Computed values

[r2SCAN meta-GGA] 4H-silicon carbide, As–O complex (As_Si–Oᵢ), 4H structure, charge state +1, at the silicon site coordinated by 4 C at 1.88 to 1.89 Å and the carbon site coordinated by 4 Si at 1.88 to 1.90 Å (remark: such values missed their lab check): silicon 2p initial-state core-level shift (CLS) in binding energy with respect to the pristine crystal, for the one atom with the lower value among 2 inequivalent types 3.5 Å from the center of the defect = 0.36 eV, initial-state Si 2p core-level binding energy shift relative to the pristine crystal for an atom 3.5 Å from the defect center (higher value of 2 inequivalent site types at that distance) = 0.48 eV, C 1s XPS binding energy shift from the pristine host (initial-state approximation, one atom 3.6 Å away from the defect center) = 0.33 eV, C 1s XPS binding energy shift from the pristine host (initial-state approximation, one atom 3.7 Å away from the defect center) = 0.39 eV, Si 2p XPS binding energy shift from the pristine host (initial-state approximation, one atom 4.1 Å away from the defect center) = 0.33 eV